DFT-HSE06 gives AuLiCuPSe4 [I-4] (+0.5% uniaxial strain along [001]) a calculated bandgap of 1.40 eV.

RPA@r²SCAN gives hexagonal Ga2O [P63mc, #186] a formation energy per atom of -0.83 eV atom⁻¹. In the lab, Ga2O (phase not stated) shows a formation enthalpy of -82 kcal/mol (298 K).